r2SCAN meta-GGA gives the (10-10) surface of La2RuCo3 [P63/mmc] (4.4 Å film) (remark: doubtful) a surface formation energy of 0.65 J/m^2.
PET-OMat-S (machine-learned potential) gives the (10-10) surface of Ti2NiAl3 [P63/mmc] (4.4 Å film) a surface formation energy of 1.61 J/m^2.
DFT (PBEsol) gives the (101) surface of Pt4PdZn5 [P4/mmm] (11.2 Å film) a surface formation energy of 1.96 J/m^2.
SCAN predicts that the orthorhombic Cd<sub>3</sub>STe<sub>2</sub> (010) surface [Imm2, no. 44] (film thickness 13.3 Å) (remark: doubtful: it includes the strain energy of another functional's geometry) has a surface formation energy of 0.26 J/m^2.